When Sc2PC2 (space group I4/mmm) is calculated with r2SCAN, the mean density of states in a window of roughly ±0.2 eV centred on E_F is 0.281 states/eV per atom, the direction-averaged Drude plasma frequency is 4.556 eV, the in-plane Drude plasma frequency is 4.028 eV, the c-axis Drude plasma frequency is 5.462 eV, the ρ_0λ averaged over transport directions is 15.74 10⁻¹⁶ Ω m² and the basal-plane ρλ is 17.92 10⁻¹⁶ Ω m².